Task: estimate the PET-OMat-S (machine-learned potential) result for Y2IrSi (space group Amm2).
Answer: min. optical phonon freq. at Γ (imag. as negative) 94.33 1/cm

Task: estimate the r2SCAN meta-GGA result for Fe2CoB2 (space group P4/mbm) (remark: doubtful).
Answer: min. optical phonon freq. at Γ (imag. as negative) 182.2 1/cm

Q: What does DFT (PBEsol) give for SrZn2Al2 (space group I4/mmm)?
A: The min. optical phonon freq. at Γ (imag. as negative) is 116.0 1/cm.

Task: estimate the PET-MAD-S 1.6 (machine-learned potential) result for Ba2PtCu (space group R3m).
Answer: min. optical phonon freq. at Γ (imag. as negative) 51.40 1/cm

Q: What does rVV10 give for Y2GeCl2 (space group #166)?
A: The min. optical phonon freq. at Γ (imag. as negative) is 97.22 1/cm.

Q: What does PET-OMAD-S (machine-learned potential) give for Pt5TiMg4 (space group #123)?
A: The min. optical phonon freq. at Γ (imag. as negative) is 43.63 1/cm.

Task: estimate the r2SCAN meta-GGA result for Ba2Au6AgZn (space group C2/m).
Answer: min. optical phonon freq. at Γ (imag. as negative) 18.43 1/cm

Task: estimate the PET-OMat-S (machine-learned potential) result for Ti2WO6 (space group #162).
Answer: min. optical phonon freq. at Γ (imag. as negative) -54.03 1/cm

Task: estimate the DFT (PBEsol) result for Al2Ga3InP6 (space group #5).
Answer: min. optical phonon freq. at Γ (imag. as negative) 81.19 1/cm

Q: What does PET-OMAD-S+D3(BJ) (machine-learned potential) give for PtZrSSe3 (space group #6)?
A: The min. optical phonon freq. at Γ (imag. as negative) is 80.91 1/cm.

Q: What does PET-MAD-S 1.6 (machine-learned potential) give for AgPdY2 (space group #123)?
A: The min. optical phonon freq. at Γ (imag. as negative) is 80.61 1/cm.

Q: What does SevenNet-0 (machine-learned potential) give for Ca4Pt2Pd (space group R-3m)?
A: The min. optical phonon freq. at Γ (imag. as negative) is 52.18 1/cm.

Task: estimate the DFT (PBEsol) result for Ni3Pd3Co (space group #160).
Answer: min. optical phonon freq. at Γ (imag. as negative) 52.58 1/cm

Q: What does PET-MAD-S 1.6 (machine-learned potential) give for Sn3Pt2RhLa3 (space group #189)?
A: The min. optical phonon freq. at Γ (imag. as negative) is 68.42 1/cm.

Task: estimate the DFT (PBEsol) result for LaAg2SnGe (space group I4mm).
Answer: min. optical phonon freq. at Γ (imag. as negative) 41.24 1/cm

Q: What does PET-OMAD-S (machine-learned potential) give for Ta4W3Mo4 (space group C2/m)?
A: The min. optical phonon freq. at Γ (imag. as negative) is 54.47 1/cm.